Computed values

[SevenNet-0 (machine-learned potential)] trigonal MoN3TiV [No. 156]: C44 = 95.37 GPa
[MACE-MPA-0 (machine-learned potential)] rhombohedral CrGaO3 [No. 161]: C44 = 81.49 GPa, Hill-averaged Poisson ratio = 0.316, v_L (polycrystal) = 7.591 km s⁻¹, transverse wave speed c_T in a polycrystalline solid = 3.939 km s⁻¹, θ_D from elastic constants = 606.2 K
[DFT (PBEsol)] tetragonal ordered Sc0.5Ga0.5N [No. 123], fixed ScAlN2 cell: C44 = 162.7 GPa
[SevenNet-l3i5 (machine-learned potential)] rhombohedral copper gallium oxide [No. 160]: C44 = 14.91 GPa
[PET-MAD-S 1.6 (machine-learned potential)] tetragonal C2MoV [No. 123]: C44 = 108.3 GPa, Hill-averaged Poisson ratio = 0.279, v_L (polycrystal) = 7.950 km s⁻¹, transverse wave speed c_T in a polycrystalline solid = 4.399 km s⁻¹, θ_D from elastic constants = 683.3 K
[Stillinger-Weber (force field)] trigonal ordered Zn0.75Hg0.25Se0.25S0.25Te0.5 [No. 156]: C44 = 23.17 GPa
[PET-OMat-S (machine-learned potential)] In2GaAlP4 [P3m1]: C44 = 32.41 GPa
[PET-OMat-S (machine-learned potential)] trigonal AuInSn2 [No. 164]: C44 = 9.78 GPa, Hill-averaged Poisson ratio = 0.394, v_L (polycrystal) = 2.205 km s⁻¹, transverse wave speed c_T in a polycrystalline solid = 0.923 km s⁻¹, θ_D from elastic constants = 101.8 K